Computed values

Compound  System  Functional  Remark  q_IAO(Al) in the ground state [e]
Al₂O₃/Si(001) interface  Al atom (bonded to 3 O at 1.81 to 1.96 Å and 1 Al at 2.66 Å; 1.3 Å from the defect's centre; 4.6 Å into the amorphous Al2O3 from the interface) at an O vacancy (charge 0; 3.8 Å into the amorphous Al2O3 from the interface) in a stack  HSE  one small model of the interface; includes a wider rearrangement of the stack  0.83
a-Al₂O₃/1L-WSe₂ heterostructure  Al atom (bonded to 5 O at 1.83 to 1.99 Å; 1.8 Å from the defect's centre; 2.2 Å into the amorphous Al2O3 from the interface) at an O dangling bond (backed by one Al) (charge -1; 1.4 Å into the amorphous Al2O3 from the interface) in a stack  HSE06 on HSE06+D3(BJ) geometries  one small model of the interface; includes a wider rearrangement of the stack; a bond of the stack has broken  1.30